Computed values

Compound, Symmetry, System, Functional, Remark, Result
Sn-O bond-breaking step in wet etching of a tin-oxo resist by aqueous HF (cluster model Sn(CH3)(OH)2-OSn(OH)2CH3), -, "alternative path (not the lowest found) with the incoming ligand adding to the metal first, 3 extra explicit waters, 1 M etchant", PBE0-D3(BJ)/SMD//B3LYP-D4, "this method missed its lab check; the metal has fewer neighbors than in many solids, so may react far more easily than its film; the metal may hold too few waters; ωB97M-V's barriers on metals are below measured ones; forms with a further bridge, which can be much lower, were left out", "overall free-energy barrier ΔG‡ (25 °C, largest climb from the reactants or any earlier minimum) 32.1 kJ/mol"
non-crystalline TiO2, -, one triplet O2 molecule, transition-state theory on r2SCAN on r2SCAN+rVV10 geometries, "not checked against measurements; a learned potential made the glass; the search can miss sites where the gas takes an electron or reacts; uncertain by an order of magnitude or more; a real film may be far more permeable; in some cells what the saddle joins is unconfirmed, or the gas is partly an ion, which semilocal DFT favours, or some of the gas's spin passes to the glass, or the barrier is only a lower bound for its path, or a lower path may be missing, or the top is approximate, as no saddle converged", common logarithm of the infinite-dilution permeability in mol m⁻¹ s⁻¹ Pa⁻¹ at T = 25 °C (median of 5 supercells) -76.0; common logarithm of the infinite-dilution permeability in mol m⁻¹ s⁻¹ Pa⁻¹ at T = 200 °C (median of 5 supercells) -53.7; common logarithm of the infinite-dilution permeability in mol m⁻¹ s⁻¹ Pa⁻¹ at T = 400 °C (median of 5 supercells) -42.3
3C-gallium phosphide, -, substitutional Ca impurity at the Ga site, DD-RSH-CAM, this method missed its lab check, most positive stable charge state 1 e; lowest stable charge state -1 e
zinc-blende indium phosphide, -, "substitutional N impurity at the P site neighboring a substitutional O impurity at the P site, charge 0, spin 1/2, about Cs symmetry, nucleus: P with 4 In at 2.55 to 2.60 Å, 4.44 Å from the atom with the most spin, mean of 2 alike", DFT-HSE06, -, net spin within the atom's Voronoi cell 0.016 electrons; s contribution to the site's PAW-sphere spin magnetisation 0.002 electrons; integrated p spin density inside the atomic PAW sphere 0.005 electrons; Nd↑ − Nd↓ in the atom's PAW sphere 0.001 electrons
cubic BN (F-43m) doped with S on 6.25% of the N sites (5.3×10²¹ cm⁻³), -, "periodic neutral impurities, r2SCAN lattice of the undoped host", DFT-r2SCAN, not checked against measurements, average linear lattice strain if the cell were allowed to relax 1.773 %; doping-induced linear strain coefficient β (ε = βN) 3.34 Å3; calculated strain-only band gap change ΔEg on doping -0.070 eV
non-crystalline Ga-Zn oxide of metal composition Ga:Zn = 1:2, -, "O atom (neighbours Ga at 1.89 Å (which has 4 O), Ga at 1.90 Å (4 O), Zn at 2.07 Å (4 O)), quenched, defect-free, sample ID 7, 1 eV broadening applied, energy calibrant: measured ZnO peak", r2SCAN with half a core hole, not checked against measurements; a learned potential made the glass, O K-edge σ_abs at peak 1 of 4 1.11 Mb; O K-edge XAS intensity at the top of peak 2 of 4 (as a cross section) 1.37 Mb; O K-edge NEXAFS cross section at the 3rd of 4 maxima 0.85 Mb; cross section at the 4th of 4 maxima in the O K-edge XANES 0.50 Mb
acid dissociation [WO2(C2HO4)(C2H2O4)(OH)(H2O)] ⇌ [WO2(C2HO4)(C2O4)(H2O)]⁻ + H2O + H⁺ in aqueous solution, -, "ligand, in any protonation state: oxalate", PBE0-D3(BJ)/SMD//B3LYP-D4 with 12 explicit outer waters, the same calculation in ωB97M-V/SMD missed its lab check; the method's mean absolute error on like measurements is 2.2 log units; a species may have a lower form, ionisation constant pKa at 25 °C -5.9
4H-silicon carbide, -, "substitutional Ti impurity at the Si site neighboring a C interstitial, 4H polytype, charge 0, on the Si site with 4 C at 1.88 to 1.89 Å and the C site with 4 Si at 1.89 Å, atom: C with 1 C at 1.34 Å, 1 Si at 1.73 Å and 1 Ti at 2.01 Å, part of the defect", r2SCAN ΔSCF, "such values missed their lab check; less sure, as charge may have moved towards the hole", C 1s core-level binding energy shift relative to the average over C sites in the perfect crystal 0.41 eV; final-state contribution to the C 1s core-level shift relative to the average over C sites in the perfect crystal -0.39 eV
"MgO(111) (hydroxylated, bridging OH: 13.1 nm⁻²)", -, "surface O atom (bonded to 2 H and 3 Mg; donating an H bond to Br, donating 2 H bonds to O; 0.2 Å above the adsorbate-free surface's top heavy atom) beside reacted HBr (split into Br (with no bond to the surface) and H (on O)), 1.09 nm⁻² coverage", r2SCAN+rVV10, other products may be lower, smallest bond length d(O–H) 0.98 angstrom; d_max(O–H) 1.03 angstrom; smallest bond length d(O–Mg) 2.18 angstrom; d_max(O–Mg) 2.37 angstrom; H···O length of the shortest donated hydrogen bond 2.12 angstrom; H···Br hydrogen-bond length (as donor) 1.99 angstrom
AlOs, "Pm-3m, No. 221", substitutional Ga impurity at the Os site, PBEsol on r2SCAN geometries, not checked against measurements, solution energy of Ga relative to bulk Ga and bulk Os 0.36 eV
dissociation of adsorbed CH4 into CH3* and H* on the Al/Sc-terminated (111) surface of Al3Sc at a CH3 precoverage of 8.6 nm⁻², -, A = 1.16 nm², RPBE//rev-vdW-DF2, "the reactant is unbound in this method, so this means little", activation barrier relative to the adsorbed reactant 2.45 eV
amorphous SiO2 with 4.1 OH per nm², -, "band of the rock of CH3 bonded to Si (the highest in wavenumber of 3 such; 2 modes per cell) at the reacting site after the step O-H* + SiMe3(NEt2) → O-SiMe2(NEt2)* + CH4, 1.5 nm² cell", r2SCAN+rVV10, "not checked against measurements; one small patch, and a learned potential made the glass; the product may have lower forms", IIR per cell (E ⊥ surface) 28 km/mol
"transition state 2 along the aqueous HCl pathway cleaving Zr-O in Zr(OH)3-OSi(OH)3, a cluster representing a silicate of Zr", -, "3 further explicit waters, etchant at 1 mol/L, its parts already together, a path on which the metal first binds the new group; at this point: 2 H transfers", B3LYP-D4/C-PCM, -, Zr–O_LG distance (LG: leaving group) 2.251 angstrom; imaginary frequency magnitude 615 1/cm
"Si(100)-(2×1), with one H on each dimer atom", -, "etch step (*Si)2(*SiH)CH + H(g) → (*Si)(*SiH)CH2 + *Si• (H• breaking the C-Si back bond, from the C side; C in place of the reacting Si atom), 1.18 nm² cell", HSE06-D3(BJ)//r2SCAN+rVV10, not checked against measurements, E(product) − E(separated reactants) -1.62 eV
AlTiN2, "I41/amd, No. 141", "Rh interstitial, chemically ordered alloy", RPBE on r2SCAN geometries, not checked against measurements, "dissolution energy of Rh, referenced to bulk Rh 7.64 eV"
GaN (P63mc) with Y on 2.78% of the Ga sites (1.2×10²¹ cm⁻³), -, "periodic array of neutral dopants, at the undoped r2SCAN lattice, no spin-orbit coupling", LAK on r2SCAN geometries, the same calculation in HSE06 missed its lab check, "calculated Eg(doped) − Eg(undoped), taken between host-like band edges 0.089 eV"
the gas-phase protolysis Ni(dmap)2 + CH3OH → Ni(CH3O)(dmap) + Hdmap, -, "Hdmap: 1-dimethylamino-2-propanol, dmap: 1-dimethylamino-2-propoxide", ωB97M-V//ωB97X-D3(BJ) (ωB97X-V for some structures), -, "Eckart tunnelling correction κ (triplet path, highest transition state, 100 °C) 1; Eckart tunnelling correction κ (triplet path, highest transition state, 200 °C) 1; Eckart tunnelling correction κ (triplet path, highest transition state, 300 °C) 1; Eckart tunnelling correction κ (triplet path, highest transition state, 400 °C) 1"
Ga_Si near the interface of the SiO2-capped polar faces of GaN, -, "5.9 Å deep in a-SiO2 on Ga-face GaN (0001), interface 1, 4 O neighbours", DFT-HSE06, one site in one model; shallow levels aren't counted, "q(EF = E_VBM), GaN 0.00 e; equilibrium charge state with EF at the conduction band edge of GaN -1 e"
ruthenium(IV) oxide, "P42/mnm, No. 136", "phosphorus trapped by the oxygen vacancy, 3-fold O-coordinated P, matrix Ru moved away from the lattice positions, vacancy E_f included, relative to P in P2(g) and removed O in its elemental phase", PBEsol on rescaled r2SCAN geometries, "not checked against measurements; run without spin, though r2SCAN would give the crystal moments", E_sol (no ZPE) 1.12 eV; energy of dissolution (r2SCAN ZPVE included) 1.21 eV
the gas-phase addition OsO4 + SiH2Cl2 → OsO3(SiH2ClO)Cl, -, -, transition-state theory with Eckart tunneling on ωB97M-V//ωB97X-D3(BJ), not checked against measurements; may be far slower at low pressure, base-10 logarithm of the high-pressure-limit probability of reaction per collision at 100 °C -20.2; base-10 logarithm of the high-pressure-limit probability of reaction per collision at 200 °C -16.9; base-10 logarithm of the high-pressure-limit probability of reaction per collision at 300 °C -14.8; base-10 logarithm of the high-pressure-limit probability of reaction per collision at 400 °C -13.2
reaction Pt(CH3)2(CO)2(g) + H2(g) → Pt(s) + 2 CO(g) + 2 CH4(g), -, -, ωB97M(2) with measured sublimation enthalpies, the same calculation in ωB97M-V missed its lab check, 298 K reaction enthalpy -1.32 eV
"amorphous multicomponent oxide with In, Ga and Zn cations in a mole ratio of 2:3:1", -, "O atom (bonded to 1 In and 2 Ga; 1.66 Å from the defect) at an O vacancy with one H 5.5 Å away (charge +1; as H on metal; the missing O was bonded to 1 In and 2 Ga; the metals nearest to the vacant site are Ga at 1.8 Å, Ga at 2.1 Å, In at 2.3 Å, Ga at 2.8 Å and Ga at 3.3 Å)", HSE06 on r2SCAN geometries, such values missed their lab check; a learned potential made the glass, C_Q(¹⁷O) 5.77 MHz
m-zirconium dioxide, -, "substitutional Mn impurity at the Zr site, charge 0, spin 3/2, about C1 symmetry, nucleus: O with 1 Mn at 2.03 Å and 3 Zr at 2.18 to 2.29 Å, 2.03 Å from the atom with the most spin", DFT-HSE06, -, isotropic part of the ¹⁷O hyperfine tensor 1.11 MHz; ¹⁷O anisotropic HFCC A_aniso (A∥ = A_iso + 2A_aniso) 2.10 MHz; ¹⁷O CQ -3.55 MHz; asymmetry parameter η 0.19; net spin within the atom's Voronoi cell -0.022 electrons; s contribution to the site's PAW-sphere spin magnetisation -0.001 electrons
trivalent Ge center back-bonded to two Ge atoms and one O atom near the Ge(001)/GeO2 interface, -, "0.9 Å into the Ge from interface 1, total charge 0, reaction: Ge• + HF → Ge-F + H", LC-ωPBE, one path at one site in one model; not checked against measurements, energy change from the isolated neutral dangling bond and gaseous HF to the initial state -0.02 eV; asymptotic reaction energy (separated reactants to separated products) 1.17 eV